Tb3BiO7 (Cmcm)
functional: hybrid DFT (HSE06)
remark: 4f levels left out
calculated smallest direct band-gap energy E_g,dir: 3.23 eV
calculated SOC-corrected band gap: 2.97 eV

Tl₂Mg₅Te₈ (I4̄m2)
functional: hybrid DFT (HSE06)
calculated smallest direct band-gap energy E_g,dir: 0.80 eV